crystal  symmetry  case  theory  remark  result
titanium nitride  Fm-3m  (3 0 1) surface, non-reconstructed, misoriented from the (100) plane  LDA on rescaled PBEsol geometries  not checked against measurements  surface energy 2.28 J/m²
Mo5Si3  I4/mcm  (100) surface, outer planes as cut: Mo2/Mo2Si2/Mo2/Si2 at depths of 0.0/0.7/1.5/2.4 Å, axes: 9.7 × 9.7 × 4.9 Å  RPBE//rev-vdW-DF2  not checked against measurements  surface energy (at mid-range chemical potentials) 2.64 J/m²
scandium monosilicide  Cmcm  (1 1 0) surface, outer planes as cut: Si/Sc/Sc/Si at depths of 0.0/1.0/2.1/3.1 Å, axes: 4.0 × 9.9 × 3.7 Å  RPBE//rev-vdW-DF2  not checked against measurements  surface energy 2.03 J/m²
a free-standing (010) film of 6 cation layers cut from polar orthorhombic (Pca21) HfO2  -  polar axis c, with 1 HF taken up on each face per 26 Å² cell  LDA on r2SCAN+rVV10 geometries  not checked against measurements  surface energy (mean of both faces, relative to the crystal and free HF at 0 K) 0.52 J/m²; energy relative to the bulk monoclinic (P21/c) phase and free HF at 0 K 190.9 meV per cation; energy of the crystal that it was cut from relative to the bulk monoclinic (P21/c) phase 48.6 meV per cation; energy change from the bare film (per HF taken up, negative if favorable) -2.647 eV